Calculated properties

We ran DFT-PBE on the Cd_Zn defect in cubic perovskite RbZnF3 (1 of 8 replaced) (remark: doubtful: it includes the strain energy of another functional's geometry) and found that its substitution energy E_sub is 0.46 eV.